LuNi2 Laves phase was studied in PBEsol (remark: without LO-TO splitting), where its ω_max(Γ) equals 297 1/cm. Within HSE06, ZrPo (space group P63/mmc) is found to have a heat of formation of -0.41 eV/atom. Within PET-OMat-S (machine-learned potential), C1 Ca2 Fe2 Sn2 (space group C2/m) is found to have a bulk elastic modulus of 61 GPa. LHO (space group P21) was studied in PBEsol (remark: without LO-TO splitting), where its ω_max(Γ) equals 769 1/cm. Measurements on La2Hf2O7 (pyrochlore, Fd-3m) find a highest zone-centre phonon of 755 cm⁻¹ (powder, highest Raman-active mode, F2g, Raman spectroscopy). Within HSE06+D3, C4H12Br4FeAs (space group F-43m) (at 3 GPa) is found to have a cell volume per atom of 12.8 Å³ per atom. CaClI (space group C2/m) was studied in rev-vdW-DF2, where its bulk elastic modulus equals 15 GPa. Nb2WVO8 (space group Cmmm) was studied in LDA (remark: not the ground state), where its density of states within about 0.4 eV of the Fermi energy equals 0.554 states/eV per atom, its spin polarization near the Fermi level equals 16.37 % and its maximum atom-resolved spin moment equals 1.435 μ_B. F6 Sr1 W1 (space group P312) was studied in BEEF-vdW, where its heat of formation equals -2.96 eV/atom. Within TASK, Ga1 In3 N4 (space group C2/m) is found to have a calculated direct gap E_g,dir of 1.218 eV. Within r2SCAN, Pd6AuCu2Sn3 (space group Pmmm) (-2.25% biaxial strain in the (010) plane) (remark: without LO-TO splitting) is found to have an ω_max(Γ) of 207 1/cm. Within r2SCAN+rVV10, S1 Sn1 Te1 (space group P3m1) is found to have a cell volume per atom of 27.7 Å³ per atom. Within PBEsol, AgBi3O6 (space group P2/m) (on the lattice of CuBi3O6) (remark: doubtful) is found to have a harmonic average of the effective mass of holes over crystal directions of 3.443 m₀.